Calculated properties

[WC] Ba-122 (Fe₂BaAs₂): electronic DOS in a window of about ±0.2 eV centered on the Fermi energy = 0.678 states/eV per atom
[DFT (PBEsol)] MoWZr (Imma, No. 74), (001) in-plane biaxial strain of +1%, no out-of-plane cell relaxation: electronic DOS in a window of about ±0.2 eV centered on the Fermi energy = 0.508 states/eV per atom, strain energy per atom = 4.854 meV per atom, average in-plane stress (σ_xx + σ_yy)/2 (tensile > 0) = 4.540 GPa
[DFT (PBEsol)] AuCuAg (I4mm, No. 107), with the lattice vectors of AgCuIn: electronic DOS in a window of about ±0.2 eV centered on the Fermi energy = 0.302 states/eV per atom, ⟨v_F⟩ = 10.61 10⁵ m/s
[DFT (r2SCAN)] ScCu2 (I4/mmm), at 10 GPa: electronic DOS in a window of about ±0.2 eV centered on the Fermi energy = 0.339 states/eV per atom, ⟨v_F⟩ = 5.480 10⁵ m/s
[r²SCAN+rVV10] Co2InSb (P21), at 4 GPa (remark: doubtful): electronic DOS in a window of about ±0.2 eV centered on the Fermi energy = 0.435 states/eV per atom
[r²SCAN+rVV10] 1T-RhTe2 (P-3m1), -2.4% biaxial strain in the (0001) plane: electronic DOS in a window of about ±0.2 eV centered on the Fermi energy = 0.480 states/eV per atom, ⟨v_F⟩ = 6.670 10⁵ m/s, strain energy per atom = 12.96 meV per atom, average in-plane stress (σ_xx + σ_yy)/2 (tensile > 0) = -3.638 GPa
[RPBE] Al4P3As (R-3m): electronic DOS in a window of about ±0.2 eV centered on the Fermi energy = 0.289 states/eV per atom
[DFT (PBE)] Nb (Im-3m): electronic DOS in a window of about ±0.2 eV centered on the Fermi energy = 1.471 states/eV per atom, ⟨v_F⟩ = 5.760 10⁵ m/s
[DFT (PBEsol)] PtTe (R3̄m, No. 166): electronic DOS in a window of about ±0.2 eV centered on the Fermi energy = 0.472 states/eV per atom, ⟨v_F⟩ = 8.434 10⁵ m/s
[DFT (r2SCAN)] ReHfS₂Se₂ (P6̄m2, No. 187): electronic DOS in a window of about ±0.2 eV centered on the Fermi energy = 0.391 states/eV per atom
[DFT (r2SCAN)] Si₅C₂Ge₂Sn (R3m, No. 160): electronic DOS in a window of about ±0.2 eV centered on the Fermi energy = 0.207 states/eV per atom
[PW91] Ga4Sb3As (P3m1): electronic DOS in a window of about ±0.2 eV centered on the Fermi energy = 0.037 states/eV per atom